Computed values

At the GGA-PBEsol level, tetragonal PbMgLi$_{2}$Se$_{4}$ (I$\bar{4}$, no. 82) shows a bulk modulus of 31 GPa.
At the PET-MAD-S 1.6 (machine-learned potential) level, La3LuN2Se2F2 (Cm) shows a bulk modulus of 67 GPa.
At the GGA-PBEsol level, MgCdHg3Te5 (R3m) shows a bulk modulus of 40 GPa.
At the PET-OMAD-S (machine-learned potential) level, orthorhombic GaInSc$_{3}$N$_{5}$ (Imm2, no. 44) shows a bulk modulus of 198 GPa.
According to rVV10, AsFCl2 (Cm) has a bulk modulus of 11 GPa.
At the GGA-PBEsol level, triclinic AlInZnSeS$_{3}$ (P1, no. 1) shows a bulk modulus of 41 GPa.
According to DFT-LDA, Al2Ga2Sb3As (P3m1) has a bulk modulus of 59 GPa.
At the optB88-vdW level, trigonal Ag$_{2}$SrSe$_{2}$ (P$\bar{3}$m1, no. 164) shows a bulk modulus of 52 GPa.
At the PET-OMat-S (machine-learned potential) level, tetragonal CoTa$_{4}$P (I422, no. 97) shows a bulk modulus of 215 GPa.
At the GGA-PBEsol level, orthorhombic Al$_{2}$GaYN$_{4}$ (Pmm2, no. 25) shows a bulk modulus of 164 GPa.
At the GGA-PBEsol level, TaMoW6 (P4/mmm) shows a bulk modulus of 305 GPa.
According to PET-MAD-S 1.6 (machine-learned potential), monoclinic Al$_{2}$InAsPSb (C2, no. 5) has a bulk modulus of 61 GPa.